Calculations on an O_i center in gallium(III) nitride (GaN) (charge 0, atom: Ga with 1 O at 1.81 Å and 3 N at 1.91 to 1.94 Å, 1.8 Å from the defect) with r2SCAN meta-GGA yield a net Bader charge on Ga in the ground state of 1.68 e and a Ga Bader charge variation ΔQ with respect to the perfect lattice of 0.07 e. Calculations on a surface Ga atom (bonded to 3 O, and to Cl of the adsorbate; 1.2 Å below the adsorbate-free surface's top heavy atom) beside intact adsorbed TaCl5 on clean a-InGaZnO4 slab (surface concentration Γ = 0.86 nm⁻²) with r2SCAN on r2SCAN+rVV10 geometries (remark: one small patch, and a learned potential made the glass; partly dissociated, with a bond stretched by over 18%; a bond of the surface opens) yield a net Bader charge of the gallium atom in the ground state of 1.85 e and a final-state Bader charge of Ga, including the core-hole charge of 2.21 e.